DFT results

Compound  Method  Remark  Electronic dielectric constant  Total static dielectric constant
amorphous As₁₆Se₇₈Te₆  r²SCAN+rVV10  a learned potential made the glass  8.64  12.9
amorphous Si₀.₉₂B₀.₀₈O₀.₆₂₁N₀.₈₉₃  r²SCAN+rVV10  a learned potential made the glass  3.27  6.43
amorphous 33.3In₂O₃–40SiO₂–26.7ZnO (mol%)  r²SCAN+rVV10  a learned potential made the glass  3.53  12.3
amorphous Si₀.₆₇La₀.₁₉Al₀.₁₄O₁.₁₁₇N₀.₄₇₉  r²SCAN+rVV10  a learned potential made the glass  3.28  10.6
amorphous Sb15Ge13Te48Se24  r²SCAN+rVV10  a learned potential made the glass  13.2  28.0
amorphous SiO₀.₄₉₄N₁.₀₀₄  r²SCAN+rVV10  a learned potential made the glass  3.47  7.12
amorphous 54.9Al₂O₃–13.3Y₂O₃–23ZrO₂–8.8La₂O₃ (mol%)  r²SCAN+rVV10  a learned potential made the glass  3.32  13.4
amorphous Sn63In29Ga8 oxide  r²SCAN+rVV10  a learned potential made the glass  4.33  15.1
amorphous 62.5ZrO₂–25Bi₂O₃–12.5TiO₂ (mol%)  r²SCAN+rVV10  a learned potential made the glass  5.07  31.6
amorphous Hf64Si36 oxide  r²SCAN+rVV10  a learned potential made the glass  3.53  13.0
amorphous 80SnO₂-20ZnO (mol%)  r²SCAN+rVV10  a learned potential made the glass  4.32  15.7
amorphous HfO₀.₉₃₈N₀.₇₀₈  r²SCAN+rVV10  a learned potential made the glass  5.79  26.1
amorphous 63TiO₂–21.9Nb₂O₅–15.1Ta₂O₅ (mol%)  r²SCAN+rVV10  a learned potential made the glass  5.00  26.1
amorphous 78HfO₂–12.1ZrO₂–5.5Lu₂O₃–4.4Al₂O₃ (mol%)  r²SCAN+rVV10  a learned potential made the glass  4.21  18.7
amorphous Ge29S71  r²SCAN+rVV10  a learned potential made the glass  4.29  5.71
amorphous 50Nb₂O₅–13.9La₂O₃–19.7TiO₂–16.4SiO₂ (mol%)  r²SCAN+rVV10  a learned potential made the glass  4.36  21.7
amorphous 68.3ZrO₂–19.8Al₂O₃–12HfO₂ (mol%)  r²SCAN+rVV10  a learned potential made the glass  4.17  18.6
amorphous 69.3SnO₂–30.7In₂O₃ (mol%)  r²SCAN+rVV10  a learned potential made the glass  4.34  15.0
amorphous B53Mg47 oxynitride with 45% N  r²SCAN+rVV10  a learned potential made the glass  3.06  8.44
amorphous Si₇₁H₁₉O₁₀ (2.207 g/cc)  r²SCAN+rVV10  a learned potential made the glass  11.8  13.6
amorphous 52.1Al₂O₃–34.7SrO–13.2K₂O (mol%)  r²SCAN+rVV10  a learned potential made the glass  2.66  8.90
amorphous 78.8SiO₂–15.8B₂O₃–5.5Al₂O₃ (mol%)  r²SCAN+rVV10  a learned potential made the glass  2.13  3.94
amorphous Si₀.₅₈Ca₀.₃₇Al₀.₀₅O₀.₇₃₇N₀.₅₇₉  r²SCAN+rVV10  a learned potential made the glass  3.26  10.4
amorphous 86.9In₂O₃–13.1SiO₂ (mol%)  r²SCAN+rVV10  a learned potential made the glass  4.33  14.5
amorphous As₁₆Ge₁₁Te₇₃  r²SCAN+rVV10  a learned potential made the glass  17.0  29.6
amorphous Ge₃₁Ga₁₁Se₅₈  r²SCAN+rVV10  a learned potential made the glass  8.28  14.3
amorphous 22.7Ta₂O₅–42.9HfO₂–27GeO₂–7.4WO₃ (mol%)  r²SCAN+rVV10  a learned potential made the glass  3.86  15.8
amorphous 63SiO₂–20.5B₂O₃–16.4P₂O₅ (mol%)  r²SCAN+rVV10  a learned potential made the glass  2.21  4.05
amorphous Sn57Zn27Mg16 oxide  r²SCAN+rVV10  a learned potential made the glass  4.04  13.6
amorphous 62.5Al₂O₃–16.7HfO₂–16.7ZrO₂–4.2La₂O₃ (mol%)  r²SCAN+rVV10  a learned potential made the glass  3.27  11.5
amorphous Ge₂₂In₁₇Te₆₁  r²SCAN+rVV10  a learned potential made the glass  16.1  34.2
amorphous 59.5HfO₂–32.4TiO₂–8.1Y₂O₃ (mol%)  r²SCAN+rVV10  a learned potential made the glass  4.61  22.6